DFT results

When CaPdMnGe2 (calcium palladium manganese germanide) (space group I-4m2, tetragonal) is calculated with DFT-PBEsol, the bulk modulus B_0 is 85 GPa.
When a potassium dopant on a barium site in ordered Ba0.5Ca0.5NiSi (space group P4mm, tetragonal) (1 in 4) is calculated with rev-vdW-DF2, the electronic density of states near the Fermi level (within about 0.4 eV) is 0.701 states/eV per atom.
We ran rVV10 on a niobium dopant on an indium site in Bi2Te3-type In2Te3 (space group R-3m, rhombohedral) (1 in 14) and found that its ΔE_sub is 0.04 eV.
When Rb2TiCl4Br2 (space group I4/mmm, tetragonal) is calculated with MS-PBEl (remark: doubtful), the directionally averaged hole effective mass (harmonic mean) is 1.625 m₀.
When a neutral selenium-on-copper antisite (next to 1 Cu, 2 S, 2 Se and 2 Zr) in Cu2ZrSSeTe (space group P-1, triclinic) (24-atom cell) is calculated with DFT-r2SCAN (remark: doubtful: the moment doesn't fit the electron count, so bands are partly filled on this k-mesh), the net spin magnetic moment per cell is 0.766 μ_B and the maximum site-projected spin moment is 0.250 μ_B.
When the (11-20) surface of RbLiHgF6 (rubidium lithium mercury fluoride) (space group P312, trigonal) (5.4 Å film) is calculated with HSE12s+SOC, the ionization energy is 8.97 eV.
When the (101) surface of Y2ScTe2 (yttrium scandium telluride) (space group P4/mbm, tetragonal) (12.4 Å film) is calculated with DFT-PBEsol, the electronic density of states near the Fermi level (within about 0.2 eV) is 1.114 states/eV per atom.
When the Ag2SiSe3 (100) surface (space group Cmc21, orthorhombic) (6.0 Å film) is calculated with HISS, the electron affinity (EA) is 3.43 eV.